## 3R-tungsten disulfide in R3m
rev-vdW-DF2 results
c33: 46.93 GPa
c44: 16.97 GPa
VRH Poisson's ratio: 0.211